Calculated properties

* UV₂O₆ (uranium vanadium oxide) (space group P3̄1m, No. 162), neutral H interstitial, relative to the pure elements, supercell of 27 atoms: HSE06 (remark: doubtful: it includes the strain energy of another functional's geometry) formation energy -1.75 eV
* ordered Mg₀.₅Zn₀.₅Sc (space group P4/mmm, No. 123), (110) surface, film 4.7 angstroms in thickness: PBEsol density of states within about 0.2 eV of the Fermi level 1.538 states/eV per atom